Simulation summary

InPd8B in P3m1, (10-12) surface plane
functional: PBEsol
surface energy per unit area: 1.59 J m⁻²

Sc14K4S21 in C2/m, (001) surface plane
functional: PBEsol
surface energy per unit area: 0.28 J m⁻²

PtNi4O6 in Fddd, (113) surface plane
functional: r²SCAN+U
remark: may be polar
surface energy per unit area: 1.46 J m⁻²

spinel MoLi2O4, (311) surface plane
functional: r²SCAN+U+rVV10
surface energy per unit area: 0.81 J m⁻²

chalcopyrite ZnGeP2 in I-42d, (100) surface
functional: r2SCAN
surface energy per unit area: 0.98 J m⁻²

AlPd7 in Fm-3m, (110) surface plane
functional: r2SCAN
surface energy per unit area: 1.74 J m⁻²

GaScSr2SiO3 in P4/nmm, (001) surface plane
functional: r²SCAN+rVV10
surface energy per unit area: 1.04 J m⁻²

Ti2TaB6 in R-3m, (10-12) surface
functional: r2SCAN
surface energy per unit area: 2.87 J m⁻²

Zn8(NH2)3(OH)2F11 in Pm, (001) surface
functional: r2SCAN
surface energy per unit area: 0.21 J m⁻²

Hf6Hg3N4 in R-3m, (0001) surface plane
functional: r2SCAN
surface energy per unit area: 0.88 J m⁻²

Rb2Na in P63/mmc, (0001) surface
functional: r²SCAN+rVV10
surface energy per unit area: 0.13 J m⁻²

CaBa2B2N4 in R-3m, (10-14) surface plane
functional: r2SCAN
remark: may be polar
surface energy per unit area: 0.95 J m⁻²

MoPt2-type Pt2W, (013) surface plane
functional: r2SCAN
surface energy per unit area: 2.53 J m⁻²

Cu2Se3O10 in P1, (001) surface plane
functional: r²SCAN+U+rVV10
surface energy per unit area: 0.21 J m⁻²

ScPd2Sb in Fm-3m, (110) surface
functional: r2SCAN
surface energy per unit area: 0.99 J m⁻²

NaCaSbO4 in Pnma, (101) surface
functional: r2SCAN
remark: may be polar
surface energy per unit area: 1.02 J m⁻²

AlW3 in P4/mmm, (001) surface plane
functional: r2SCAN
surface energy per unit area: 2.56 J m⁻²

ScGa2Al in P-3m1, (20-21) surface
functional: r2SCAN
surface energy per unit area: 1.04 J m⁻²

Na11AgBiNb3O16 in Cm, (001) surface
functional: r2SCAN
remark: may be polar
surface energy per unit area: 0.85 J m⁻²

Ga4InAs5 in P21, (10-2) surface plane
functional: r²SCAN+rVV10
surface energy per unit area: 0.74 J m⁻²

LiBiO4H2 in P21/c, (101) surface plane
functional: r²SCAN+D4
surface energy per unit area: 0.64 J m⁻²

Sr2AgAsTe in P63/mmc, (20-21) surface
functional: r²SCAN+rVV10
remark: may be polar
surface energy per unit area: 0.83 J m⁻²

NbTaTi3C4N in Cm, (301) surface plane
functional: r2SCAN
surface energy per unit area: 1.71 J m⁻²

Al2CrC2 in C2, (20-1) surface plane
functional: r2SCAN
surface energy per unit area: 1.81 J m⁻²

Ga2PdEr in Cmcm, (112) surface plane
functional: r2SCAN
surface energy per unit area: 1.36 J m⁻²

R-Nb2O5, (001) surface plane
functional: r²SCAN+rVV10
surface energy per unit area: 0.77 J m⁻²

chalcopyrite AlLiTe2, (102) surface plane
functional: r2SCAN
surface energy per unit area: 0.42 J m⁻²

SnRu2Y2 in Immm, (112) surface plane
functional: r2SCAN
surface energy per unit area: 1.24 J m⁻²

Ga3KO5 in P212121, (211) surface plane
functional: r2SCAN
remark: may be polar
surface energy per unit area: 0.94 J m⁻²

In17AuSb6S36 in Pm, (101) surface plane
functional: r2SCAN
surface energy per unit area: 0.16 J m⁻²

Au2Cu6Pd4Y in Cm, (100) surface plane, alternative slab cut
functional: r2SCAN
surface energy per unit area: 1.40 J m⁻²

Li2ZnSiS4 in Pc, (032) surface
functional: r2SCAN
remark: perhaps lowered by a distortion
surface energy per unit area: 0.45 J m⁻²